Simulation summary

| crystal | symmetry | system | method | remark | result |
|---|---|---|---|---|---|
| AsGeSe | Pnna | N at the Se position (N_Se) | r2SCAN+rVV10 with HSE06 band edges | this method missed its lab check on levels | zero-phonon energy for electron capture at a centre of charge 0 1.50 eV; Franck-Condon shift d_FC for capture of an electron by a center of charge 0 0.28 eV; mean phonon energy E_ph for capture of an electron by the 0 charge state 30 meV; HR factor S, lower limit (e⁻ capture, charge state 0) 9.4; classical energy barrier to non-radiative electron capture by the defect in charge state 0 1.30 eV; emission linewidth at 300 K for electron capture by the 0 charge state 0.30 eV |
| otherwise clean GaAs(111)A-2×2 | - | reaction C2H5* → H* + C2H4(g) (β-hydride elimination; the group's β H atom goes to a surface Ga atom that is two bonds from its site) at two bonded surface atoms (Ga-C2H5 and bare As), 1.66 nm² cell | HSE06-D3(BJ)//r2SCAN+rVV10 | not checked against measurements | E_rxn to fully separated products 1.62 eV; ΔE_rxn (adsorbed products, before desorption) 1.13 eV; energy of desorption of the gaseous product 0.50 eV |
| amorphous In-Ga-Zn oxide (In:Ga:Zn = 5:1:6) | - | O atom (bonded to 4 In; 2.71 Å from the defect) at interstitial H (charge -1; as H on metal; nearest metals Zn at 1.7 Å, Zn at 1.8 Å, In at 2.6 Å, In at 2.9 Å and Ga at 3.0 Å) | r²SCAN | not checked against measurements; a learned potential made the glass; usually not the lowest form at this charge; without the cell's charged background, about 0.2 eV higher per unit of positive charge; with the core hole its sign may differ | initial-state chemical shift of the O 1s binding energy from its mean in the defect-free film -0.28 eV; initial-state ΔBE(O 1s) vs. the same atom without the defect -0.10 eV |
| isolated neutral Si–Y atom pair | - | lowest electronic state found | scalar-relativistic r2SCAN | - | HOMO level at 0.5 Å separation -4.18 eV; HOMO level at 0.6 Å separation -3.60 eV; HOMO level at 0.7 Å separation -3.60 eV; HOMO level at 0.8 Å separation -4.11 eV; HOMO level at 0.9 Å separation -3.16 eV; HOMO level at 1 Å separation -3.79 eV |
| unsupported 8-cation-layer (101) slab cleaved from ferroelectric o-Hf0.5Zr0.5O2 (Pca21) | - | polar axis c, Hf and Zr in alternate planes, with 1 H2O taken up on each face and 1 × (H⁺ taken off on the positive face and H⁺ added on the negative face) per 37 Å² cell | r2SCAN+rVV10 | not checked against measurements | average bond distance in metal layer 7 counting from the positively polarised surface 2.144 Å; average bond distance in metal layer 8 counting from the positively polarised surface 2.098 Å |
| HF on unpassivated In0.5Ga0.5As(110) | - | coverage 0.69 per nm², intact | ωB97M-V//r2SCAN+rVV10 | the same calculation in r2SCAN+rVV10 missed its lab check; the alloy is an ordered stand-in | ΔE_ads (negative means binding) -0.56 eV |
| gaseous MoHCl3 | - | - | PBE0-D3(BJ)//ωB97X-D3(BJ) | the singlet is spin-contaminated, so the true gap may be twice this | E(singlet) − E(triplet) 37.9 kJ mol⁻¹ |
| amorphous InGaZnO4 | - | In atom (bonded to 5 O; to 6 O without the defect; 2.48 Å from the defect) at an O vacancy (charge +2; the missing O was bonded to 1 In, 1 Ga and 1 Zn; nearest metals Zn at 2.0 Å, Ga at 2.3 Å, In at 2.5 Å, Ga at 3.1 Å and Ga at 3.3 Å) | HSE06 on r2SCAN geometries | such values missed their lab check, which had only other elements; a learned potential made the glass | ¹¹⁵In nuclear quadrupole coupling constant (C_Q) 353 MHz |
| ZrO2:Ca (Pca2₁, 3.12% cation-site substitution, 1.56% of O sites vacant for charge balance) | - | (111) film at +1% biaxial strain, one quasi-random Zr31CaO63 cell, single domain, axis 1 the long one and 3 along the polarization as counted from fluorite | r2SCAN+rVV10 | not checked against measurements | e33 -1.35 C/m2; e31 -1.58 C/m2; e32 -1.87 C/m2; e15 -0.26 C/m2; e24 0.71 C/m2 |
| In-Ga-Zn oxide (amorphous, 2:2:1 metal atomic ratio) | - | Ga atom (bonded to 4 O at 1.82 to 1.85 Å), defect-free, quenched sample 8 | r2SCAN with semicore states | such values missed their lab check; a learned potential made the glass | ⁷¹Ga QCC (C_Q) 15.4 MHz |
| Cu2O(100) model of the Cu native oxide, with 5.6 bridging OH sites per nm² | - | reaction Ru(EtCp)2 → C14H17Ru* + H* (by C-H scission, and then H2O leaves to the gas; Ru(EtCp)2 = bis(ethylcyclopentadienyl)ruthenium) at a full inhibitor layer of (dimethylamino)trimethylsilane (bound by SiMe3(NMe2) + H* → SiC3H9* + C2H7N; 2.8 per nm²), 1.43 nm² cell, gas at 10 Pa | transition-state theory on r2SCAN+rVV10 | not checked against measurements; a surface atom is drawn up, over an unknown barrier; with estimated vibrations | Arrhenius activation energy of the gaseous product's desorption step, 250 °C 1.34 eV; log10 of the product desorption prefactor in s⁻¹ (250 °C) 16.5; common logarithm of k_des in s⁻¹ for the volatile product at 250 °C 3.6 |
| wurtzite Al0.75Sc0.25N co-doped with Ca on 2.08% of cation sites and O on 2.08% of anion sites | - | stress-free, one quasi-random Al35Sc12CaN47O cell, single domain | r²SCAN | not checked against measurements | elastic constant C11 319 GPa; elastic constant C12 144 GPa; elastic constant C13 126 GPa; elastic constant C33 242 GPa; elastic constant C44 102 GPa |
| amorphous WO3, OH coverage 4.1 nm⁻² (native WOx model) | - | reaction [C2H3O2]* + HfCl4 → Cl* + [C2H3O2]HfCl3 at a full inhibitor layer of acetic acid (bound by AcOH + OH* → C2H3O2* + H2O; 3.4 per nm²), 1.46 nm² cell | r2SCAN+rVV10 | not checked against measurements; one patch of a glass that a learned potential made | reaction energy from the separated reactants to the adsorbed products -0.89 eV; reaction energy including product desorption, relative to the separated reactants -0.05 eV |
| Au2Y3 | P4/mbm | r2SCAN structure | r2SCAN + Boltzmann transport with a constant mean free path | not checked against measurements | orbital contribution to the transverse MR ratio (3-axis avg., B·λ = 100 T·nm) 2.9 %; orbital contribution to the transverse MR ratio (3-axis avg., B·λ = 1000 T·nm) 61 %; ordinary (orbital) longitudinal magnetoresistance averaged over three axes at a field–mean-free-path product of 100 T nm 1.4 %; ordinary (orbital) longitudinal magnetoresistance averaged over three axes at a field–mean-free-path product of 1000 T nm 26 % |
| La/Al co-doped SrTiO3 perovskite (1 La replacing Sr and 1 Al replacing Ti per 4 f.u.) | - | lowest arrangement found, (001) film at +2% biaxial strain, space group P1, pseudocubic axes a ≤ b, single domain at 0 K and fixed strain | r2SCAN+rVV10 with PBEsol's Born charges and ε∞ | this method missed its lab check; functionals disagree on how polar it is; for one orientation of the dopants; the cell is polar, so this may be a frozen ferroelectric's response; r2SCAN+rVV10 missed a lab check of how strain shifts anatase's soft mode; omits the quantum motion that keeps real SrTiO3 non-polar | induced polarization along the film normal at E = 1 MV/cm (softer bias polarity) 4.48 μC/cm2; electrostatic energy density stored at 1 MV/cm in the dielectrically softer direction along the film normal 2.24 J/cm³ |
| bare α-Al2O3(0001) | - | C atom (bonded to H, 2 C and Ru; one of 8 alike) of intact adsorbed Ru(EtCp)2, coverage 0.73 per nm² | r2SCAN+rVV10 | - | length of the C–H bond 1.08 Å; shortest C–C bond length 1.42 Å; longest C–C bond length 1.43 Å; length of the C–Ru bond 2.20 Å; z − z(top heavy atom of the adsorbate-free surface) 3.3 Å |